{"formula": "BaIrSbO6", "sg": "P312", "case": "(11-20) surface, 5.3 Å film", "xc": "HSE06", "electron affinity [eV]": 4.13}
{"formula": "monoclinic Li2GeZrSe4", "sg": "No. 10", "case": "P replacing Se (next to 2 Ge, 3 Li and 1 Zr), 25% P doping", "xc": "PBEsol", "calculated energy gap between occupied and unoccupied states [eV]": 0.000}
{"formula": "half-Heusler LiMgBi", "sg": "F-43m", "xc": "GW (G0W0 from r²SCAN)", "calculated E_g [eV]": 1.43, "experimental value": "band gap = 0.4 eV (antifluorite type)"}
{"formula": "orthorhombic Zr2PdSi2", "sg": "No. 71", "case": "(100) surface plane, slab thickness = 3.8 Å", "xc": "LDA", "DOS near E_F (about ±0.2 eV) [states/eV per atom]": 0.955}
{"formula": "H4NI", "sg": "P4/nmm", "xc": "HISS", "calculated E_g [eV]": 5.24}
{"formula": "tetragonal W2Os4GaSn", "sg": "No. 123", "xc": "r²SCAN-L", "DOS near E_F (about ±0.4 eV) [states/eV per atom]": 0.702}
{"formula": "trigonal GdLa2O3", "sg": "No. 164", "case": "(10-10) surface plane, slab thickness = 12.2 Å", "xc": "HSE06", "remark": "doubtful: it includes the strain energy of another functional's geometry", "E_surf [J/m^2]": 0.99}
{"formula": "ScNiGa2", "sg": "Cmcm", "case": "(001) surface, 9.6 Å film", "xc": "r2SCAN", "work function Φ [eV]": 4.34}
{"formula": "hexagonal DyCuSi", "sg": "No. 194", "xc": "HSE06", "DOS near E_F (about ±0.2 eV) [states/eV per atom]": 0.239, "spin polarization near the Fermi level [%]": 66.28, "largest on-site spin moment [μ_B]": 5.064}
{"formula": "triclinic Na2MgH4Se2O10", "sg": "No. 2", "case": "Ca replacing Na, 1 out of 4", "xc": "DD-RSH-CAM", "remark": "doubtful", "calculated widest gap in the density of states around E_F [eV]": 5.077}
{"formula": "monoclinic MgBe2Se3", "sg": "No. 9", "case": "(010) surface plane, slab thickness = 11.5 Å", "xc": "LDA", "remark": "doubtful: it includes the strain energy of another functional's geometry", "E_surf [J/m^2]": 0.73}
{"formula": "tetragonal FeTi2Si2", "sg": "No. 127", "case": "(100) surface plane, slab thickness = 6.0 Å", "xc": "r2SCAN", "remark": "doubtful", "E_surf [J/m^2]": 2.39}
{"formula": "rhombohedral Mn2Co4AlGe", "sg": "No. 166", "xc": "r2SCAN", "DOS near E_F (about ±0.4 eV) [states/eV per atom]": 0.503, "spin polarization near the Fermi level [%]": 41.35, "largest on-site spin moment [μ_B]": 3.072}
{"formula": "cubic RuCoGaGe", "sg": "No. 216", "case": "(110) surface plane, slab thickness = 8.3 Å", "xc": "r²SCAN+rVV10", "E_surf [J/m^2]": 1.50}
{"formula": "orthorhombic Sr2Pd2Ga", "sg": "No. 43", "case": "(100) surface plane, slab thickness = 10.1 Å", "xc": "SG4", "calculated E_g [eV]": 0.00}
{"formula": "trigonal Ta2N (tantalum heminitride)", "sg": "No. 162", "case": "Se replacing N (site 2 of 2), 1 out of 9", "xc": "r²SCAN+SOC", "substitution energy [eV]": 5.52}